{"compound": "marcasite-type RuP2", "experiment": "optical gap 0.8 eV (single crystal, 298 K, contains 0.85 wt% Sn from flux, optical absorption edge)", "method": "GW (G0W0@r2SCAN)", "calculated minimum direct energy gap [eV]": 1.38, "Z(VBM)": 0.78, "Z(CBM)": 0.76, "calculated fundamental gap including spin–orbit effects [eV]": 0.96, "calculated direct gap Eg,dir with spin-orbit coupling included [eV]": 1.37}
{"compound": "FeTaNbO6", "space_group": "P4_2nm, tetragonal", "method": "HSE", "calculated minimum direct energy gap [eV]": 2.18, "calculated fundamental gap including spin–orbit effects [eV]": 2.12}
{"compound": "Ba(IO3)2", "space_group": "C2/c, monoclinic", "method": "HSE", "calculated minimum direct energy gap [eV]": 5.12, "calculated fundamental gap including spin–orbit effects [eV]": 4.98, "calculated direct gap Eg,dir with spin-orbit coupling included [eV]": 5.07}
{"compound": "Li2MgCoCl6", "space_group": "R3", "method": "HSE", "calculated minimum direct energy gap [eV]": 4.45}